DFT results

tetragonal TaPd9Zn2 (P4/mmm, No. 123), neutral V_Pd center (site 4 of 4), relative to the pure elements, supercell of 48 atoms; DFT (r2SCAN); defect formation enthalpy ΔHf 1.76 eV
CaRh2Ge2 (I4/mmm), Na substituting for Ca, 1 in 5; hybrid DFT (HSE06); energy of substitution 1.60 eV
hexagonal ThHg3 (P6_3/mmc, No. 194); v2-sregTM; N(E) within ~0.4 eV of EF 0.605 states/eV per atom
tetragonal Ta5W4Cu (P4/mmm, No. 123); PET-OMAD-S (machine-learned potential); ΔEf -0.03 eV atom⁻¹
Ga2Al5Sb7 (R3m), Pb substituting for Al (site 3 of 5), 20% Pb; DFT-PBEsol (remark: doubtful); cell spin magnetic moment 0.225 Bohr magnetons; maximum atom-resolved spin moment 0.042 Bohr magnetons
orthorhombic Ti6WIr5 (Cmmm, No. 65); PET-OMat-S (machine-learned potential); bulk modulus 213 GPa
rhombohedral Sc2GeTe (R3m, No. 160); DFT-PBEsol; bulk modulus 73 GPa
La3Y2 (R-3m); r2SCAN-L (remark: doubtful: it includes the strain energy of another functional's geometry); ΔEf 0.02 eV atom⁻¹
orthorhombic RbTlAu2I4 (I222, No. 23), (010) facet, film thickness 8.5 Å; r2SCAN+rVV10; VBM depth below vacuum 5.87 eV
trigonal Rb2ZrF6 (P-3m1, No. 164), Cl_F center, on 1 of 18 sublattice sites; DFT-PBEsol; energy of substitution 2.28 eV
rhombohedral Ni2CuAl2 (R3m, No. 160), (11-20) facet, film thickness 5.3 Å; HSE03; N(E) within ~0.2 eV of EF 0.371 states/eV per atom
tetragonal Hf6VCN6 (I4/mmm, No. 139), F_N center (site 1 of 3), 8.33% F doping; EV93; N(E) within ~0.4 eV of EF 0.375 states/eV per atom
CuCoSnS4 (Imma), Al substituting for Co, 1 in 4; PBEsol+DMFT; maximum dynamically screened moment of a d shell in the paramagnetic state 0.098 Bohr magnetons; highest instantaneous on-site magnetic moment of the d electrons 1.295 Bohr magnetons
orthorhombic Ca2CuGa3Al4 (C222, No. 21), Hg_Ga center (5-fold site), on 1 of 9 sublattice sites; hybrid DFT (HSE06); N(E) within ~0.4 eV of EF 0.217 states/eV per atom
monoclinic Cu2CdGeS2Se2 (C2, No. 5), Zn_Cu center, on 1 of 8 sublattice sites; hybrid DFT (HSE06); computed energy of the lowest unoccupied state relative to the highest occupied state 0.000 eV
hexagonal Ta5MoN6 (P-6, No. 174); r2SCAN+SOC; ΔEf -1.14 eV atom⁻¹
rhombohedral SrB2PbO6 (R-3, No. 148), neutral V_Sr center, simulation box of 40 atoms; hybrid DFT (HSE06); computed largest eigenvalue gap in the neighborhood of the Fermi level 2.683 eV; computed energy of the lowest unoccupied state relative to the highest occupied state 0.044 eV; cell spin magnetic moment 2 Bohr magnetons; maximum atom-resolved spin moment 0.159 Bohr magnetons
monoclinic CuCdAlTe3 (Cm, No. 8), Mn_Cu center, on 1 of 6 sublattice sites; DFT-PBEsol (remark: doubtful); energy of substitution 1.13 eV
tetragonal Mg5Zr4 (I4/mmm, No. 139); SG4; N(E) within ~0.4 eV of EF 0.822 states/eV per atom
rock-salt InAs (Fm-3m); GFN1-xTB (tight binding); single-crystal elastic constant C11 281.9 GPa; single-crystal elastic constant C12 0.53 GPa; single-crystal elastic constant C44 -8.50 GPa
YInSe3 (P21/m), (010) surface, 14.5 Å film; DFT (r2SCAN); VBM depth below vacuum 5.66 eV
cubic NbRh7 (Fm-3m, No. 225), neutral C_i center, simulation box of 32 atoms; DFT (r2SCAN); maximum change in position of a host atom 0.077 angstrom
orthorhombic La2RhSn4 (Amm2, No. 38), (010) facet, film thickness 9.2 Å; hybrid DFT (HSE06); computed bandgap energy 0.00 eV
monoclinic Au2Pd3Sn2 (C2/m, No. 12), (001) facet, film thickness 13.0 Å; hybrid DFT (HSE06) (remark: doubtful: it includes the strain energy of another functional's geometry); surface energy σ 0.87 J m⁻²